Calculated properties

DFT (PBEsol) gives a neutral Nb vacancy in NbMo4Pt2Cu (P-4m2) (32-atom cell) a density of states within about 0.4 eV of the Fermi level of 0.884 states/eV per atom.